DFT results

At the GFN1-xTB (tight binding) level, TiS2 (C2/m, #12) shows a calculated min. direct gap of 0.720 eV.
At the SevenNet-l3i5+D3(BJ) (machine-learned potential) level, LuSeO3F (P-1, #2) (remark: doubtful) shows a volume of 15.7 A^3/atom.
According to PBEsol, PtSi4 (Ccce, #68) (P = 7.5 GPa) has a mean density of states in a window of roughly ±0.2 eV centred on EF of 0.110 states/eV per atom.
According to r2SCAN, Sn4S3Te (Cmmm, #65) has a volume of 26.5 A^3/atom.
At the r2SCAN level, MgCd2ZnTe4 (R3m) (-0.75% biaxial strain in the (0001) plane) shows a volume of 32.9 A^3/atom.
Experiment gives Ni3Al (Pm-3m) a bulk modulus of 179 GPa (from single-crystal elastic moduli). According to HSE03, D022-type Ni3Al has a bulk elastic modulus of 191 GPa.
At the r2SCAN+D3(BJ) level, ScInAl2O6 (Cm, #8) shows a ⟨ε∞⟩ of 3.709 and a long-wavelength index of refraction (isotropic average) of 1.926.
According to LDA+SOC, Ni3Sb (P63/mmc) (at 15 GPa) has a calculated band gap Eg of 0.00 eV.
According to rVV10, C12H8AgN5O3 (C2, #5) (P = 4 GPa) has a hole effective mass mh* harmonically averaged over directions of 3.634 m_e.
At the vdW-DF-cx level, LiCu4In (F-43m) (remark: doubtful: it includes the strain energy of another functional's geometry) shows an E_f of -0.05 eV atom⁻¹.
According to PET-OMat-S (machine-learned potential), BaRh3Zn2 (P6/mmm, #191) ((0001) biaxial strain, ε = -1.2%) has a volume of 18.4 A^3/atom.
At the PET-MAD-S 1.6+D3(BJ) (machine-learned potential) level, Bi4Sc4Se8TeS3 (Pm, #6) shows an E_f of -1.17 eV atom⁻¹.
At the r2SCAN level, NbNi5Pd3 (Imm2, #44) shows a net magnetization of 0.25 μB/atom.
According to HISS, C16H16N2S4 (P-1, #2) has a calculated min. direct gap of 3.354 eV.
At the PBEsol level, Cu2SnTe3 (Cc) shows a volume of 28.0 A^3/atom.
According to HSE06, TaMo6 (Fmmm, #69) has a mean density of states in a window of roughly ±0.2 eV centred on EF of 0.413 states/eV per atom.
At the r2SCAN level, BeSe2 (Pnnm) shows a volume of 17.8 A^3/atom.
At the PBEsol+DMFT level, Mn3Pt (P-4m2, #115) shows a long-time d-shell moment in the paramagnet (maximum over sites) of 2.931 μB and a largest instantaneous d-electron local moment of 3.274 μB.
At the PBEsol+DMFT level, NiPt2AgAl4 (Pmmm, #47) shows a long-time d-shell moment in the paramagnet (maximum over sites) of 0.030 μB, a largest instantaneous d-electron local moment of 0.920 μB and a quasiparticle mass renormalisation of 1.046.
At the SevenNet-l3i5 (machine-learned potential) level, VMo2Mn6Si3 (C2/m) shows a volume of 12.0 A^3/atom.
According to r2SCAN, Sc4Fe2O (I4/mmm, #139) (at the lattice parameters of Sc4Ga2O) has an average nearest-neighbour interatomic distance of 2.418 angstrom and an average distance from the Fe site to its 9 nearest neighbors of 2.952 angstrom.
At the HSE06 level, WTiSi2C4 (P3m1, #156) (P3m1 atomic arrangement with 10% mixed pairs) (remark: doubtful: it includes the strain energy of another functional's geometry) shows an E_f of 0.03 eV atom⁻¹.
At the r2SCAN level, NbZrAl4 (F-43m, #216) shows a volume of 16.6 A^3/atom.
At the r2SCAN level, CaMn2As2 (P4/nmm, #129) (remark: not the ground state; doubtful) shows a mean density of states in a window of roughly ±0.2 eV centred on EF of 0.408 states/eV per atom.
According to r2SCAN+D3(BJ), C10H8As3O6V (C2, #5) has an E_f of -0.23 eV atom⁻¹.
At the PBEsol level, CaMnSb2 (P4/nmm) (+1.5% biaxial strain in the (001) plane) shows a net magnetization of 0.00 μB/atom.
At the MACE-MPA-0 (machine-learned potential) level, Mg3WN4 (I-42m, #121) (remark: without LO-TO splitting) shows a highest phonon wavenumber at q = 0 (without LO–TO splitting) of 847 cm⁻¹.
At the HISS level, hexagonal Pd2Si ((10-10) biaxial strain, ε = -1%) shows a mean density of states in a window of roughly ±0.2 eV centred on EF of 0.152 states/eV per atom, a strain energy per atom of 1.663 meV atom⁻¹ and a direction-averaged in-plane stress σip (positive for tension) of -2.058 GPa.
At the PBEsol level, zircon-type GdVO4 (uniaxial strain ε = +0.5% along [110]) (remark: doubtful) shows a hole effective mass mh* harmonically averaged over directions of 5.383 m_e.
At the r2SCAN level, HfTiPd4 (Pmma) (remark: doubtful: it relaxed to a cell whose proportions differ from the given one's by over 8%) shows a mean density of states in a window of roughly ±0.4 eV centred on EF of 0.561 states/eV per atom and a configurational energy (Cmmm ordering taken as zero) of -2.953 meV atom⁻¹.
According to HSE06, BaAg2MnS4 (I222) (remark: doubtful: it includes the strain energy of another functional's geometry) has an E_f of -0.74 eV atom⁻¹.
At the r2SCAN level, Co3Pt2Si5 (P4/mmm, #123) shows a density of 9.835 g cm⁻³, an average nearest-neighbour interatomic distance of 2.459 angstrom, an a-axis lattice constant of 2.875 angstrom, a unit-cell edge length c of 14.45 angstrom and an average distance from the Pt site to its 8 nearest neighbors of 2.645 angstrom.